Simulation summary

## Mg3S3SeZn (P3m1)
DFT (r2SCAN) results
minimum optical phonon frequency ω_min at the Γ point (imaginary modes negative): 50.06 cm^-1

## BeCd2MgSeTe3 (Cm)
DFT-PBEsol results
remark: doubtful
low-frequency dielectric constant: 10.3